Computed values

pre-reaction complex of the gas-phase protolysis Ta(CH3)3Cl2 + HBr → Ta(CH3)2BrCl2 + CH4, 2S+1 = 1 by ωB97X-D3(BJ) → entropy at 298 K and 1 bar relative to the separated reactants -111.0 J/(mol K), total Hirshfeld charge on the first reactant's atoms -0.02 e
association complex formed by GeCl2(CH3)2 and Al(CH3)3 in the gas phase before they exchange ligands to yield GeCl(CH3)3 and Al(CH3)2Cl, 2S+1 = 1 by ωB97X-D3(BJ) → entropy at 298 K and 1 bar relative to the separated reactants -156.8 J/(mol K), total Hirshfeld charge on the first reactant's atoms 0.25 e
Ga(CH3)3·HN(CH3)2 adduct preceding gas-phase protolysis to Ga(N(CH3)2)(CH3)2 and CH4, 2S+1 = 1 by ωB97X-D3(BJ) → entropy at 298 K and 1 bar relative to the separated reactants -163.3 J/(mol K), total Hirshfeld charge on the first reactant's atoms -0.29 e
reactant complex of the gas-phase ligand exchange Sb(N(CH3)2)3 + BH3 → SbH(N(CH3)2)2 + BH2N(CH3)2, 2S+1 = 1 by ωB97X-D3(BJ) → entropy at 298 K and 1 bar relative to the separated reactants -169.3 J/(mol K), total Hirshfeld charge on the first reactant's atoms 0.39 e